DFT results

compound & case & functional & remark & result \\
\hline
freestanding (111)-oriented cubic Fm-3m ZrO$_{2}$ thin film with a thickness of 4 cation layers & bare slab, symmetry preserved & one-shot HSE06 on r²SCAN+rVV10 orbitals and geometries & not checked against measurements; keeps its phase only while its symmetry is held; the k-mesh can miss a band edge & mean electron affinity χ of the two faces, referenced to the bulk conduction band minimum 2.78 eV \\
a-In–Ga–Zn–O with cation ratio In:Ga:Zn = 1:1:2 & O atom (bonded to 1 Ga and 2 Zn at 1.81 to 1.93 Å), undefected host, quenched structure no. 5 & r²SCAN & such values missed their lab check; a learned potential made the glass & ¹⁷O QCC (C_Q) 3.63 MHz; η (EFG) 0.82 \\